crystal  symmetry  method  magnetic moment [μB/atom]
CoHF3  P21/c  r2SCAN+U  0.0
Li9V5Si2O16  P-1  r2SCAN+U  0.0
GeSiTi  Cmcm  r2SCAN+rVV10  0.0
Li$_{2}$MnNiO$_{8}$Ti$_{2}$  C2/m  r2SCAN+U  0.0